DFT results

Formula  Symmetry  Method  Result
MgHgS2  R3m  r2SCAN + spin-orbit coupling  SOC-corrected r2SCAN band gap 1.10 eV
CrSeCl  P3m1, #156  r2SCAN+rVV10  VBM offset between the two spin channels 0.09 eV; opposite-spin conduction band edge above the CBM 0.56 eV
Ba2AgPaS5 (barium silver protactinium sulfide)  Cmc2_1, #36  r2SCAN+rVV10  number of 4d electrons per silver atom in filled states 9.8; band center ε_4d − E_VBM of occupied Ag states -3.40 eV; number of 5p electrons per barium atom in filled states 6.0; band center ε_5p − E_VBM of occupied Ba states -12.38 eV; number of 6d electrons per protactinium atom in filled states 2.8; number of 5f electrons per protactinium atom in filled states 1.7
alpha-K2Hg3Sn2S8  -  r2SCAN + spin-orbit coupling  spin splitting of the valence band 0.00 meV; α (VB spin splitting) 0.14 eV Å; spin-orbit-induced spin splitting in the conduction band 0.00 meV
IrP3O9  Cc  DFT (r2SCAN)  average net Bader charge per Ir atom 1.70 e; average net Bader charge per P atom 3.90 e; average net Bader charge per O atom -1.49 e
1:2 ordered perovskite Ca3MgNb2O9  -  DFT (r2SCAN)  average net Bader charge per Ca atom 1.60 e; average net Bader charge per Mg atom 1.76 e; average net Bader charge per Nb atom 2.83 e; average net Bader charge per O atom -1.36 e
C24H20N2O10  P1, #1  r2SCAN+rVV10  number of 2p electrons per carbon atom in filled states 2.6; band center ε_2p − E_VBM of occupied C states -5.04 eV; number of 1s electrons per hydrogen atom in filled states 0.6; band center ε_1s − E_VBM of occupied H states -6.02 eV; number of 2p electrons per oxygen atom in filled states 4.7; band center ε_2p − E_VBM of occupied O states -3.26 eV
Y3(BO3)S3  P-1, #2  DFT (r2SCAN)  elastic constant C44 48.5 GPa; elastic constant C55 58.1 GPa; elastic constant C66 48.1 GPa; elastic constant C14 -2.8 GPa; elastic constant C15 9.4 GPa; elastic constant C16 2.1 GPa
CuHfSnS4 (copper hafnium tin sulfide)  Imma, #74  hybrid DFT (HSE06)  calculated energy band gap 0.00 eV
SrCa3Mn4O12 (strontium calcium manganese oxide)  Pm, #6  r2SCAN+U  energy above hull (E_hull) 30 meV atom⁻¹; theoretical density 4.90 g/cm^3
Hf-Fe-Al compound Hf2FeAl3  R-3m, #166  DFT (r2SCAN)  Vzz(Hf) 1.83 ×10²¹ V/m²; quadrupole asymmetry parameter for hafnium 0.00; size of the Hf NMR quadrupolar coupling CQ 149 MHz; highest nuclear quadrupole resonance frequency of hafnium 31.9 MHz; Vzz(Fe) 2.86 ×10²¹ V/m²; quadrupole asymmetry parameter for iron 0.00
Y7O6F9  C2, #5  r2SCAN shifted to the HSE06 gap  RI at 589 nm (along c) 1.72; refractive index at 589 nm for light polarized along b 1.76; refractive index at 589 nm for light polarized along a 1.76
ScFe2BP  I4mm, #107  DFT (r2SCAN)  absorption cross section per unit volume of a small sphere in water from 400 to 700 nm 16 μm²/μm³; absorption cross section per unit volume of a small sphere in water from 700 to 1350 nm 5.2 μm²/μm³
KPdHfF7 (potassium palladium hafnium fluoride)  Pnna, #52  DFT (r2SCAN)  density of states effective mass for electrons 14 mₑ; CB effective density of states at 300 K 1.3e+21 cm⁻³; spacing of the two lowest conduction bands in the spin channel of the CBM 0.00 eV; hole effective mass mh* 15 mₑ; m*_DOS,h 13 mₑ; effective density of states in the valence band at 300 K 1.1e+21 cm⁻³
Ba2MgZn4Ge3  P-4m2  DFT (r2SCAN)  worst-axis ρ0λ 67.3 ×10⁻¹⁶ Ω m²
Gd-Ga compound GdGa2  P6/mmm, #191  DFT (r2SCAN)  Gd 5d partial density of states at the Fermi level per eV per Gd atom 0.68; Gd 4f partial density of states at the Fermi level per eV per Gd atom 0.026; Ga 4s partial density of states at the Fermi level per eV per Ga atom 0.010; Ga 4p partial density of states at the Fermi level per eV per Ga atom 0.16